DFT results

Calculations on a Hf atom (bonded to 1 H at 1.99 Å and 6 O at 2.04 to 2.39 Å; bonded to the added H; 2.7 Å into the orthorhombic Hf0.5Zr0.5O2 from the electrode's outer plane that the polarization points towards) at H on O's site (1.9 Å into the orthorhombic Hf0.5Zr0.5O2 from the electrode's outer plane that the polarization points towards) in a stack of TiN(111)/o-Hf$_{0.5}$Zr$_{0.5}$O$_{2}$/TiN(111) heterostructure with extra O at an areal density of 5.6 nm⁻² with LAK ΔSCF on r2SCAN geometries (remark: atoms' shifts narrowly missed their lab check; one small model of the interface; the oxide has a head-to-head domain wall; a final state screened by an electron from the metal, up to 1 eV under the poorly screened one; the oxide's binding energies are probably too high) yield a Hf 4f chemical shift with respect to HfF$_{4}$ vapour (solid's binding energy from the Fermi level, vapour's from the vacuum level) of -9.13 eV.
Calculations on a Hf atom (bonded to 5 O at 2.01 to 2.43 Å and 2 N at 2.12 to 2.50 Å; bonded to the added N; 2.6 Å into the amorphous HfO2 from the electrode's outer plane) at interstitial N (2.2 Å into the amorphous HfO2 from the electrode's outer plane) in a stack of TiN(001)/a-HfO$_{2}$/TiN(001) MIM structure with r2SCAN ΔSCF (remark: atoms' shifts narrowly missed their lab check; one small model of the interface; the stack has a lower, rebuilt form; includes a wider rearrangement of the stack; the oxide's binding energies are probably too high) yield a Hf 4f chemical shift with respect to HfF$_{4}$ vapour (solid's binding energy from the Fermi level, vapour's from the vacuum level) of -8.75 eV.
With r2SCAN ΔSCF, we obtain for a Hf atom (bonded to 7 O at 2.04 to 2.50 Å; bonded to the added O; 3.2 Å into the amorphous HfO2 from the electrode's outer plane) at interstitial O (1.4 Å outside the electrode's outer plane) in a stack of amorphous HfO2 between W(110) electrodes with 6.2 more O per nm² (remark: atoms' shifts narrowly missed their lab check; one small model of the interface; the stack has a lower, rebuilt form; a final state screened by an electron from the metal, up to 1 eV under the poorly screened one; the oxide's binding energies are probably too high) a Hf 4f chemical shift with respect to HfF$_{4}$ vapour (solid's binding energy from the Fermi level, vapour's from the vacuum level) of -7.98 eV.